First-principles data

We ran hybrid DFT (HSE06) on a neutral H interstitial defect in Mg₈LaZn₄ (space group I4/mmm, no. 139) (cell size N_atoms = 52) (remark: doubtful) and found that its N(E) within ~0.4 eV of EF is 0.250 states/eV per atom.
When a Ti₄AuZnC₂(112̄0) slab (space group P6̄m2, no. 187) (7.6 Å thick film) is calculated with DFT (LDA), the E_vac − EF is 3.38 eV.
When a neutral In-on-Ag antisite defect (site 2 of 2) in Sr₅Ag₂In (space group Fmmm, no. 69) (supercell size: 32 atoms, reference: pure elements) is calculated with DFT-PBEsol (remark: doubtful: a label or description may not fit the structure that was computed), the energy of formation is -0.13 eV.
We ran hybrid DFT (HSE06) on a Mg₃RhPt₂(101̄0) slab (space group P3̄m1, no. 164) (3.8 Å thick film) (remark: doubtful: it includes the strain energy of another functional's geometry) and found that its surface energy is 1.79 J m-2.
When Sn substituting for Bi in Gd6FeBi2 (space group P-62m) (1 in 6) is calculated with DFT-PBEsol (remark: doubtful), the substitution energy is 0.16 eV.
We ran HISS on Ru₂Si (space group Pnma, no. 62) and found that its N(E) within ~0.4 eV of EF is 0.446 states/eV per atom.
When a neutral vacant F site (site 2 of 2) in KBaVF₆ (space group P3m1, no. 156) (cell size N_atoms = 27) is calculated with hybrid DFT (HSE06), the computed HOMO-LUMO gap is 0.358 eV, the net spin magnetisation per cell is 7 Bohr magnetons and the maximum spin magnetic moment on a single atom is 2.247 Bohr magnetons.
When a neutral O interstitial in Zr₃GeO₈ (space group I4̄2m, no. 121) (supercell size: 24 atoms, reference: pure elements) is calculated with DFT (r2SCAN), the energy of formation is 2.29 eV.